Calculated properties

Calculations on Au2CaHfSn4 (P4/mmm) with WC yield a theoretical band gap of 0.00 eV.